Calculated properties

Compound & Space group & Method & F$_{vib}$(50 K) [meV/atom] & F$_{vib}$(100 K) [meV/atom] & F$_{vib}$(200 K) [meV/atom] & F$_{vib}$(298 K) [meV/atom] & F$_{vib}$(600 K) [meV/atom] & F$_{vib}$(1000 K) [meV/atom] \\
\hline
berlinite-type boron phosphate & - & DFT-r2SCAN & 119 & 118 & 114 & 106 & 53 & -64 \\
ErAsSe & Pnma & DFT-r2SCAN & 25 & 20 & -2 & -35 & -182 & -436 \\
TlCu(CO$_3$)(OH) & P6$_3$/m & r²SCAN+rVV10 & 111 & 108 & 95 & 75 & -16 & -186 \\
NiYP & P6$_3$/mmc & DFT-r2SCAN & 38 & 36 & 21 & -4 & -123 & -338 \\
Mg$_5$CaAs$_4$ & P$\bar{3}$m1 & DFT-r2SCAN & 35 & 32 & 15 & -12 & -137 & -363 \\
inverse spinel Mg2SnO4 & Imma & DFT-r2SCAN & 72 & 71 & 65 & 53 & -21 & -174 \\
gamma-sodium ferrite & - & r²SCAN+U & 60 & 58 & 47 & 28 & -67 & -249 \\
Y2CdGe2 & P4/mbm & DFT-r2SCAN & 25 & 20 & -3 & -37 & -185 & -441 \\
CrVO4-type VPO4 & Cmcm & r²SCAN+U & 95 & 94 & 89 & 78 & 13 & -123 \\
Be$_3$ZnRbF$_9$ & P$\bar{6}$c2 & DFT-r2SCAN & 69 & 66 & 55 & 35 & -59 & -239 \\
α-manganese sulfide & Fm$\bar{3}$m & DFT-r2SCAN & 32 & 29 & 11 & -17 & -147 & -379 \\
ZnPt$_5$As & P4/mmm & DFT-r2SCAN & 22 & 16 & -10 & -47 & -204 & -474 \\